compound, symmetry, functional, computed direct band gap [eV], computed Eg (with SOC) [eV]
LiBaCoH6, P312, HSE, 3.74, 3.27